First-principles data

Task: estimate the MACE-MPA-0 (machine-learned potential) result for K2MgSnS4 in I-42m.
Answer: volume 26.3 Å³/atom